Simulation summary

Nb3Rh (Pm-3n), -1% biaxial strain in the (111) plane by DFT (r2SCAN) → lattice parameter a 5.132 Å, calculated density 9.377 g/cm^3, mean nearest-neighbour distance 2.637 Å, minimum first-shell distance around Rh 2.851 Å, first-shell Rh bond distance (max.) 2.887 Å, out-of-plane strain normal to (111) 1.096 % [measured: unstrained Nb3Rh (A15, Pm-3n): a = 5.115 Å (quenched from 1000 C, X-ray diffraction)]
BeRbSb (P-6m2) by DFT (PBEsol) (remark: without LO-TO splitting) → highest-frequency Γ mode without LO–TO splitting 494 cm-1
Ba2O3Sr (P-3m1) by DFT (r2SCAN) → formation energy -2.86 eV per atom
Cd4SeTe4Zn (I-4m2), biaxially strained by -2.25% in the (001) plane, cell otherwise fixed by Stillinger-Weber (force field) (remark: without LO-TO splitting) → highest-frequency Γ mode without LO–TO splitting 272 cm-1
In2NbRh4Ta3 (Amm2), biaxially strained by +1.6% in the (010) plane, cell otherwise fixed by DFT (r2SCAN) → N(E) within ~0.2 eV of EF 0.703 states/eV per atom, energy relative to the unstrained structure 10.17 meV per atom, mean in-plane stress σ∥ (positive = tensile) 5.753 GPa
SrCu2SiAs (I4mm) by DFT (PBEsol) → V/N 17.4 Å^3/atom
Co3Si (Pm-3m), +0.75% biaxial strain in the (111) plane by hybrid DFT (HSE06) (remark: without LO-TO splitting) → highest-frequency Γ mode without LO–TO splitting 308 cm-1
rhombohedral antimony (R-3m) by DFT (PBEsol) → maximum zone-centre phonon frequency ω_max of the modelled cell 144.3 cm-1
VNbW2C2 (Pm) by DFT (PBEsol) → formation energy -0.34 eV per atom
HfMgPtZn (F-43m) by BEEF-vdW → Debye temperature from elastic wave velocities 258.8 K
NbTa3W4 (P4/mmm) by hybrid DFT (HSE06) → formation energy -0.08 eV per atom
AgInO5S (C2/c) by DD-RSH-CAM → theoretical electronic band gap 5.45 eV